* H-covered Si(100)-p(2×1) with all dimers doubly occupied (one H per dimer Si), Ni atom (in C10H10Ni; bonded to 8 C) of reacted NiCp2 (inserted into a surface Si-Si bond), coverage 0.85 per nm²: r²SCAN ΔSCF on r²SCAN+rVV10 geometries (remark: its lab check passed, but had no case like this; its calibration, in a metal, may not carry over; other products may be lower; less sure for a transition metal in a compound) core-level Ni 2p3/2 binding energy (from the vacuum level of the adsorbate-free surface, calibrated to one measured line) 858.27 eV
* bare NiAl(110), surface Ni atom (bonded to H, 6 Al and 4 Ni, and to Al of the adsorbate; level with the adsorbate-free surface's top heavy atom) beside intact adsorbed AlHMe2, coverage 1.08 per nm²: RPBE ΔSCF on r²SCAN+rVV10 geometries (remark: its lab check passed, but had no case like this; partly dissociated, with a bond stretched by over 18%) core-level Ni 2p3/2 binding energy (from the Fermi level, calibrated to one measured line) 853.22 eV, core-level Ni 2p3/2 binding-energy shift (relative to the substrate's own line) 0.35 eV
* bare NiSi (010) substrate (Pnma axes, b < a, c), Ni atom (bonded to 8 C) of intact adsorbed NiCp2, coverage 0.89 per nm²: PBEsol ΔSCF on r²SCAN+rVV10 geometries (remark: its lab check passed, but had no case like this; the thin slab distorts; the surface is metastable, as it has a lower form; partly dissociated, with a bond stretched by over 18%; its calibration, in a metal, may not carry over; a charge-transfer final state, so the main line may lie higher; less sure for a transition metal in a compound) core-level Ni 2p3/2 binding energy (from the Fermi level, calibrated to one measured line) 853.21 eV